DFT results

DFT-r2SCAN predicts that the (11$\bar{2}$0) facet of SnCuZr (P$\bar{6}$m2, #187) (4.4-Å-thick slab) has a work function φ of 4.51 eV.
DFT-HSE06 predicts that a neutral vacancy on the Cu sublattice in bandylite (H$_4$CuBO$_4$Cl) (periodic cell with 44 atoms) has a calculated largest E$_g$ near the Fermi energy of 2.829 eV, a calculated E$_{gap}$ (HOMO-LUMO) of 0.030 eV, a total magnetization of the cell of 5 Bohr magnetons and a maximum spin magnetic moment on a single atom of 0.993 Bohr magnetons.
DFT-r2SCAN predicts that Lu substituting for Sc (next to 2 Cu and 10 Si) in Sc2CuSi3 (Fmmm) (1 in 12) has a substitution energy E$_{sub}$ of -0.12 eV.
optB88-vdW gives Ca-site La in RuCaO$_4$ (I4$_1$/amd, #141) (site fraction 1/6) a calculated largest E$_g$ near the Fermi energy of 0.405 eV and a calculated E$_{gap}$ (HOMO-LUMO) of 0.000 eV.